| Compound | System | Method | Remark | Result |
|---|---|---|---|---|
| amorphous Si2N2O surface with 1.7 NH2/nm², 3.4 OH/nm² and 3.4 NH/nm² | etch step (*N)(*O)2SiF + HF(g) → (*N)(*O)SiF2 + *OH (HF breaking the Si-O back bond, with a neighbouring group of the surface as the proton's relay), Si site, starting neighbours F 1.59 Å, O 1.62 Å, O 1.62 Å, N 1.70 Å, the 1.62 Å bond breaks, 1.18 nm² surface cell | r2SCAN+rVV10 | one patch of a glass that a learned potential made; one site of one small amorphous model; the surface is metastable, as it has a lower form | calculated pre-reaction bandgap of the thin slab with surface states 4.48 eV |
| hydrogen-terminated germanium (111) with one Ge-H bond per top-layer atom | etch step (*Ge)GeBr3 → *GeBr + GeBr2(g) (GeBr2 leaving), cell area 1.25 nm² | HSE06-D3(BJ)//r2SCAN+rVV10 | its k-points omit Γ, so the gap may be too wide | calculated pre-reaction bandgap of the thin slab with surface states 1.82 eV; highest occupied level of the slab relative to the vacuum level before reaction -5.46 eV; pre-reaction lowest unoccupied energy level of the slab with respect to vacuum -3.64 eV; calculated electronic gap of the thin slab model at the TS geometry, counting surface states 1.20 eV; calculated electronic gap of the thin product slab (surface states included, no gas-phase products present) 1.82 eV; E_HOMO of the reacted slab (E_vac = 0, any gas product removed) -5.16 eV |